Calculated properties

ordered SrSe0.8Te0.2 (space group No. 87)
functional: DFT (LDA)
remark: doubtful
conduction-band effective mass: 0.37 mₑ

KReO4 (potassium tetraoxorhenate(VII)) (space group No. 15)
functional: DFT-r2SCAN
unit cell dimension a: 8.056 Å
cell parameter along the b axis: 12.52 Å
lattice constant c: 5.697 Å